Calculated properties

crystal, symmetry, system, method, remark, result
one H atom captured in an O vacancy in a-InGaZnO_x (In:Ga:Zn = 1:2:1), -, "H bound to a pair of Zn atoms at distances of 1.69 and 1.71 Å, q = -1, no O closer to H than the one at 2.89 Å", r2SCAN, a learned potential made the glass; this method's wavenumbers just missed their lab check, harmonic ν_max of H 1460 1/cm; Bader charge of the hydrogen atom -0.46 e
"hydroxylated monoclinic HfO2(-111), with 2.3 terminal OH and 2.3 bridging OH per nm²", -, "C atom (in C7H9Ru; bonded to 2 H and 2 C) of the adsorbed product of the step O-H* + Ru(EtCp)(dmpd) → O-Ru(EtCp)* + Hdmpd (dmpd = 2,4-dimethylpentadienyl), coverage 0.76 per nm²", r²SCAN ΔSCF on r²SCAN+rVV10 geometries, not checked against measurements; the product may have lower forms, core-level C 1s binding-energy shift (relative to C bonded to 2 H and 2 C in gaseous Ru(EtCp)(dmpd)) -0.21 eV; initial-state part of the C 1s shift (relative to C bonded to 2 H and 2 C in gaseous Ru(EtCp)(dmpd)) 0.63 eV; final-state (screening) part of the C 1s shift (relative to C bonded to 2 H and 2 C in gaseous Ru(EtCp)(dmpd)) -0.84 eV
CH2C(CH2)N* → CH2CN* + CH2* on Ni/Si-terminated NiSi(111) with 13.0 Si/nm² preadsorbed, -, surface cell area 1.16 nm², RPBE//rev-vdW-DF2, not checked against measurements, reaction energy with each species adsorbed separately 0.19 eV
2H-MoS2, P63/mmc, interstitial Al, r²SCAN+rVV10 with HSE06 band edges, a further charge may be stable; a lower state may be missing, lowest value of q among the stable charge states 0.00 e
polar orthorhombic ZrO2 (space group 29) with a cation-site Ti fraction of 6.25%, -, "(111)-oriented film at +2% epitaxial strain, biaxial, one Zr30Ti2O64 special quasirandom structure, uniform switching in which polar layers become spacers and vice versa", PBEsol, not checked against measurements, ferroelectric switching barrier 21.3 meV per formula unit; E_reversed − E_initial (dopants fixed in place) 0.0 meV per formula unit; P_sp (half the switching charge along c) 44.5 μC/cm²
fcc Rh(111)/Rh(111) interface with 3.6 × 10¹⁴ Si atoms/cm² between the two sides, -, "stacking from bottom to top, close-packed rows parallel, leads aligned", RPBE, the same calculation in r2SCAN missed its lab check; an idealized interface; a lower structure may exist, work of separation W_sep at the weakest plane 3.36 J/m^2
4H-silicon carbide, #186, "B–B defect pair (BSi–BSi), 4H polytype, charge -1, spin 1/2, on the hexagonal site of Si and the hexagonal site of Si, about C1 symmetry, nucleus: B with 3 C at 1.65 to 1.66 Å, part of the defect, 2.5 Å from the atom with the most spin", HSE06, in a test radical the isotropic part was over 25% off the all-electron value, boron-11 hyperfine tensor eigenvalue closest to zero 2.67 MHz; intermediate-magnitude principal value of the ¹¹B hyperfine tensor -6.87 MHz; ¹¹B hyperfine tensor eigenvalue of largest magnitude -6.89 MHz; core polarisation term of the ¹¹B isotropic HFCC -1.96 MHz
gaseous Ta(SH)3, -, name: tris(sulfanyl)tantalum, binary-encounter-Bethe (BEB) theory on Hartree-Fock orbitals with an ωB97M-V threshold, not checked against measurements; Hartree-Fock's electronic state may differ from DFT's; a ground state's spin is unsure, total electron impact ionisation cross-section at 50 eV 16.1 Å²; total electron impact ionisation cross-section at 70 eV 16.3 Å²; total electron impact ionisation cross-section at 100 eV 15.3 Å²; total electron impact ionisation cross-section at 200 eV 11.5 Å²; total electron impact ionisation cross-section at 500 eV 6.51 Å²; total electron impact ionisation cross-section at 1000 eV 3.89 Å²
CuAu-ordered GaAlAs2, P-4m2, "Ta on Al's site, an ordered alloy", r²SCAN with HSE06 band edges, "spin-orbit coupling matters here, and is left out; less sure for a partly filled d or f shell", ε(+2/+1) − E_v 0.35 eV; E_c − ε(+2/+1) 1.50 eV; ε(+1/0) − E_v 0.84 eV; donor ionization energy (+1/0) 1.01 eV
Zr4Al3, P6/mmm, -, PBEsol, not checked against measurements, "Schottky disorder energy per formula unit, well-separated vacancies 15.15 eV; formation energy of a well-separated antisite pair 2.82 eV; Zr Frenkel pair formation energy for well-separated defects 7.01 eV; Al Frenkel pair formation energy for well-separated defects 6.13 eV"
gas-phase DEA channel C3F3 + e⁻ → CF2 + C2F⁻, -, parent molecule: trifluoropropargyl radical, B2GP-PLYP-D3(BJ)//ωB97X-D3(BJ), not checked against measurements, thermodynamic threshold (T = 0 K) 0.89 eV
a-InGaZnO4 cooled at a rate of 3 × 10¹² K/s, -, "In atom (neighbours O at 2.06, 2.10, 2.16, 2.28 and 2.29 Å; H at 1.95 Å; nearest metal Ga at 2.99 Å; 1.95 Å from the defect) at an O vacancy holding one H (charge +1; as H on metal; the missing O was bonded to 3 In and 1 Zn; nearest metals In at 2.1 Å, In at 2.1 Å, In at 2.5 Å, Zn at 2.7 Å and Ga at 3.1 Å)", r2SCAN, "such values missed their lab check, which had only other elements; a learned potential made the glass", C_Q(¹¹⁵In) -166 MHz; EFG tensor asymmetry 0.73